In2ZnAu4Ca (space group R-3m)
functional: r²SCAN
imaginary part of the interband dielectric function at 0.5 eV: 66
imaginary part of the interband dielectric function at 0.75 eV: 50
imaginary part of the interband dielectric function at 1 eV: 42
imaginary part of the interband dielectric function at 1.25 eV: 26
imaginary part of the interband dielectric function at 1.5 eV: 21
imaginary part of the interband dielectric function at 2 eV: 23

BaRh2P4 (space group I4/mmm)
functional: r²SCAN
imaginary part of the interband dielectric function at 3 eV: 8.9
imaginary part of the interband dielectric function at 5 eV: 7.5

AuScGe (space group P-6m2)
functional: r²SCAN
imaginary part of the interband dielectric function at 0.5 eV: 7.0
imaginary part of the interband dielectric function at 0.75 eV: 11
imaginary part of the interband dielectric function at 1 eV: 20
imaginary part of the interband dielectric function at 1.25 eV: 26
imaginary part of the interband dielectric function at 1.5 eV: 38
imaginary part of the interband dielectric function at 2 eV: 18

PtSr2Ge3 (space group Pmm2)
functional: r²SCAN
imaginary part of the interband dielectric function at 3 eV: 11
imaginary part of the interband dielectric function at 5 eV: 5.5

AuSb2As (space group Cm)
functional: r²SCAN
imaginary part of the interband dielectric function at 3 eV: 12
imaginary part of the interband dielectric function at 5 eV: 4.2

ThAc2LaP4 (space group P2/m)
functional: r²SCAN+rVV10
imaginary part of the interband dielectric function at 0.5 eV: 2.0
imaginary part of the interband dielectric function at 0.75 eV: 0.35
imaginary part of the interband dielectric function at 1 eV: 0.17
imaginary part of the interband dielectric function at 1.25 eV: 0.28
imaginary part of the interband dielectric function at 1.5 eV: 1.6
imaginary part of the interband dielectric function at 2 eV: 6.4

In2Au6Si (space group R-3m)
functional: r²SCAN
imaginary part of the interband dielectric function at 0.5 eV: 92
imaginary part of the interband dielectric function at 0.75 eV: 63
imaginary part of the interband dielectric function at 1 eV: 53
imaginary part of the interband dielectric function at 1.25 eV: 46
imaginary part of the interband dielectric function at 1.5 eV: 38
imaginary part of the interband dielectric function at 2 eV: 19

Au9Ca2Ba (space group R-3m)
functional: r²SCAN
imaginary part of the interband dielectric function at 3 eV: 6.3
imaginary part of the interband dielectric function at 5 eV: 5.3

ZnCu7Ca2 (space group P-4m2)
functional: r²SCAN
imaginary part of the interband dielectric function at 0.5 eV: 63
imaginary part of the interband dielectric function at 0.75 eV: 71
imaginary part of the interband dielectric function at 1 eV: 48
imaginary part of the interband dielectric function at 1.25 eV: 21
imaginary part of the interband dielectric function at 1.5 eV: 16
imaginary part of the interband dielectric function at 2 eV: 7.6

CaPt2Ge2 (space group C2/m)
functional: r²SCAN
imaginary part of the interband dielectric function at 0.5 eV: 31
imaginary part of the interband dielectric function at 0.75 eV: 24
imaginary part of the interband dielectric function at 1 eV: 22
imaginary part of the interband dielectric function at 1.25 eV: 15
imaginary part of the interband dielectric function at 1.5 eV: 14
imaginary part of the interband dielectric function at 2 eV: 12

WMo2Cr (space group P4mm)
functional: r²SCAN
imaginary part of the interband dielectric function at 0.5 eV: 47
imaginary part of the interband dielectric function at 0.75 eV: 88
imaginary part of the interband dielectric function at 1 eV: 50
imaginary part of the interband dielectric function at 1.25 eV: 35
imaginary part of the interband dielectric function at 1.5 eV: 30
imaginary part of the interband dielectric function at 2 eV: 31

ZnRhFeTa (space group F-43m)
functional: r²SCAN
imaginary part of the interband dielectric function at 3 eV: 22
imaginary part of the interband dielectric function at 5 eV: 11

Sn2AgMgSr (space group I-4m2)
functional: r²SCAN
imaginary part of the interband dielectric function at 0.5 eV: 8.7
imaginary part of the interband dielectric function at 0.75 eV: 7.5
imaginary part of the interband dielectric function at 1 eV: 9.5
imaginary part of the interband dielectric function at 1.25 eV: 12
imaginary part of the interband dielectric function at 1.5 eV: 20
imaginary part of the interband dielectric function at 2 eV: 16

Y3Ag2Al4 (space group C2/m)
functional: r²SCAN
imaginary part of the interband dielectric function at 3 eV: 12
imaginary part of the interband dielectric function at 5 eV: 7.6

YSc2Al2 (space group P4/mbm)
functional: r²SCAN
imaginary part of the interband dielectric function at 0.5 eV: 68
imaginary part of the interband dielectric function at 0.75 eV: 54
imaginary part of the interband dielectric function at 1 eV: 33
imaginary part of the interband dielectric function at 1.25 eV: 23
imaginary part of the interband dielectric function at 1.5 eV: 16
imaginary part of the interband dielectric function at 2 eV: 11

La2Zn3AlGe4 (space group P-4m2)
functional: r²SCAN
imaginary part of the interband dielectric function at 3 eV: 19
imaginary part of the interband dielectric function at 5 eV: 6.5